Calculated properties

| compound | symmetry | system | theory | remark | result |
|---|---|---|---|---|---|
| low-cristobalite SiO2(101) (single-silanol coverage: 4.9 nm⁻²) | - | band of the O-H stretch of OH bonded to Si (one mode per cell) at the reacting site after the step Ta-O-H* + HfCl4 → Ta-O-HfCl3* + HCl (earlier: TaCl5 binds at O-H and loses Cl as HCl, then H2O replaces the grafted group's Cl with OH, releasing HCl (four times)), 1.6 nm² cell | PBEsol | such values missed their lab check in r2SCAN+rVV10; the product may have lower forms | harmonic frequency 3643 1/cm |
| clean Ru(0001) surface | - | band of the wag of H bonded to B and Ru (the lower in wavenumber of 2 such; one mode per cell) at the reacting site after the step BH3 → BH2* + H*, 1.0 nm² cell | r²SCAN+rVV10 | such values missed their lab check in r2SCAN+rVV10; the product may have lower forms | harmonic frequency 522 1/cm; harmonic wavenumber after deuteration (H → D) 365 1/cm |
| hydroxylated monoclinic HfO2(-111), with 2.3 terminal OH and 2.3 bridging OH per nm² | - | band of the symmetric S-O stretch of O bonded to Hf and S (mixed with the skeletal bend at S bonded to C and three O; one mode per cell) at the reacting site after the step OH* + MeSO3H → O3SMe* + H2O, 1.3 nm² cell | PBEsol | such values missed their lab check in r2SCAN+rVV10; the product may have lower forms | harmonic frequency 1007 1/cm |
| β-Si3N4(0001) with surface densities of 6.0 nm⁻² for NH2 and 6.0 nm⁻² for NH | - | band of the rock of NH2 bonded to Si (the highest in wavenumber of 3 such; one mode per cell) at the reacting site before the step N-H* + N-Hf(NH2)3* → (N)2Hf(NH2)2* + NH3 (earlier: HfCl4 binds at N-H and loses Cl as HCl, then NH3 replaces the grafted group's Cl with NH2, releasing HCl (three times)), 1.5 nm² cell | rev-vdW-DF2 | such values missed their lab check in r2SCAN+rVV10 | harmonic frequency 958 1/cm |
| fluorinated rutile TiO2(110), with 5.2 terminal F and 5.2 bridging F per nm² | - | band of the Ti-F stretch of F bonded to Ti (one mode per cell), 1.1 nm² cell | rev-vdW-DF2 | such values missed their lab check in r2SCAN+rVV10; one of several forms of this termination | harmonic frequency 744 1/cm |
| 4H-carborundum | - | Mg_Si–S_C, 4H polytype, charge 0, C3v symmetry, local vibrational mode: the 3rd highest of 3, mostly of atoms other than the defect's Mg, in a phonon gap | r2SCAN | its lab check passed, but had no case like this | harmonic vibrational frequency 696 1/cm |
| clean Mo(110) surface | - | band of the skeletal bend at Ru bonded to six C and three Mo (one mode per cell) at the reacting site after the step Ru(dmbd)(CO)3 → Ru(dmbd)(CO)2* + CO* (dmbd = 2,3-dimethylbutadiene), 1.1 nm² cell | r²SCAN+rVV10 | such values missed their lab check in r2SCAN+rVV10; the product may have lower forms | harmonic frequency 454 1/cm; harmonic wavenumber after deuteration (H → D) 451 1/cm |
| h-BN | P63/mmc | O on N's site next to interstitial H, at the measured lattice, charge 0, Cs symmetry, local vibrational mode: the only one, mainly a stretch of B-H | r2SCAN | - | harmonic vibrational frequency 2649 1/cm; harmonic wavenumber with deuterium substituted for the hydrogen atom of the defect 1942 1/cm; harmonic frequency with ¹⁰B replacing one ¹¹B atom 1.19 Å from the defect's H 2658 1/cm |